compound; space group; theory; result
trigonal Ca₁₀As₆O₂₄Se; P3̄, No. 147; r2SCAN; "electric field gradient V_zz at As -2.59 ×10²¹ V/m²; EFG asymmetry parameter η at the As site 0.24; absolute value of eQV_zz/h at the arsenic nucleus 19.5 MHz; max. NQR freq. (As) 9.83 MHz; electric field gradient V_zz at Se 6.82 ×10²¹ V/m²; EFG asymmetry parameter η at the Se site 0.00"
monoclinic LaBa₂SbO₆; C2/m, No. 12; r2SCAN; "electric field gradient V_zz at Ba -4.20 ×10²¹ V/m²; EFG asymmetry parameter η at the Ba site 0.69; absolute value of eQV_zz/h at the barium nucleus 23.9 MHz; max. NQR freq. (Ba) 12.9 MHz; electric field gradient V_zz at La -2.73 ×10²¹ V/m²; EFG asymmetry parameter η at the La site 0.75"
tetragonal InRh₄Mg₂Ge; P4/mmm, No. 123; r2SCAN; "electric field gradient V_zz at Rh -1.21 ×10²¹ V/m²; EFG asymmetry parameter η at the Rh site 0.43; electric field gradient V_zz at In 0.01 ×10²¹ V/m²; electric field gradient V_zz at Ge -0.06 ×10²¹ V/m²; EFG asymmetry parameter η at the Ge site 0.00; absolute value of eQV_zz/h at the germanium nucleus 0.272 MHz"
monoclinic Sn₄Bi₂Se₇; C2/m, No. 12; r2SCAN+rVV10; "electric field gradient V_zz at Bi 4.79 ×10²¹ V/m²; EFG asymmetry parameter η at the Bi site 0.21; absolute value of eQV_zz/h at the bismuth nucleus 48.9 MHz; max. NQR freq. (Bi) 8.12 MHz"